DFT results

r2SCAN+rVV10 run on single Hf adatom at a close-packed step of fcc Co(100) (remark: this method missed its lab check on metal adatoms; the adatom is metastable, as it's lower once it enters or rearranges the surface) finished: adatom binding energy at the foot of the step, relative to the free atom (negative if bound) = -6.891 eV
RPBE run on a single Nb adatom at a B step (with a triangular microfacet) of Pt(111) (remark: the same calculation in r2SCAN+rVV10 missed its lab check on metal adatoms; the adatom is metastable, as it's lower once it enters or rearranges the surface; the program warned about an electronic state) finished: adatom binding energy at the foot of the step, relative to the free atom (negative if bound) = -7.374 eV
DFT-PBEsol run on single indium adatom at an A-type step, with its square microfacet, on Al(111) (remark: the same calculation in r2SCAN+rVV10 missed its lab check on metal adatoms) finished: adatom binding energy at the foot of the step, relative to the free atom (negative if bound) = -3.029 eV
r2SCAN+rVV10 run on a single Sn adatom at a B step (with a triangular microfacet) of Rh(111) (remark: this method missed its lab check on metal adatoms; the slab's magnetism may be an artefact) finished: adatom binding energy at the foot of the step, relative to the free atom (negative if bound) = -5.765 eV
RPBE run on a single Ti adatom at an A step (with a square microfacet) of Au(111) (remark: the same calculation in r2SCAN+rVV10 missed its lab check on metal adatoms; the adatom is metastable, as it's lower once it enters or rearranges the surface) finished: adatom binding energy at the foot of the step, relative to the free atom (negative if bound) = -4.358 eV
r2SCAN+rVV10 run on single zirconium adatom at an A-type step, with its square microfacet, on Ru(0001) (remark: this method missed its lab check on metal adatoms; the slab's magnetism may be an artefact) finished: adatom binding energy at the foot of the step, relative to the free atom (negative if bound) = -8.011 eV
DFT-PBEsol run on a single In adatom at an A step (with a square microfacet) of Zn(0001) (remark: the same calculation in r2SCAN+rVV10 missed its lab check on metal adatoms) finished: adatom binding energy at the foot of the step, relative to the free atom (negative if bound) = -2.721 eV
DFT-PBEsol run on lone Zr adatom at a B-type step edge on the Zr(0001) surface (remark: the same calculation in r2SCAN+rVV10 missed its lab check on metal adatoms) finished: adatom binding energy at the foot of the step, relative to the free atom (negative if bound) = -6.607 eV
DFT-PBEsol run on single Cr adatom at a triangular-microfacet step edge (B step) on the (111) face of Ir (remark: the same calculation in r2SCAN+rVV10 missed its lab check on metal adatoms) finished: adatom binding energy at the foot of the step, relative to the free atom (negative if bound) = -4.663 eV
r2SCAN+rVV10 run on single zinc adatom at an A-type step, with its square microfacet, on Os(0001) (remark: this method missed its lab check on metal adatoms) finished: adatom binding energy at the foot of the step, relative to the free atom (negative if bound) = -3.022 eV
RPBE run on single Nb adatom at a close-packed step on vicinal Ag(100) (remark: the same calculation in r2SCAN+rVV10 missed its lab check on metal adatoms; the adatom is metastable, as it's lower once it enters or rearranges the surface) finished: adatom binding energy at the foot of the step, relative to the free atom (negative if bound) = -2.868 eV
r2SCAN+rVV10 run on single zinc adatom at an A-type step, with its square microfacet, on Re(0001) (remark: this method missed its lab check on metal adatoms) finished: adatom binding energy at the foot of the step, relative to the free atom (negative if bound) = -2.588 eV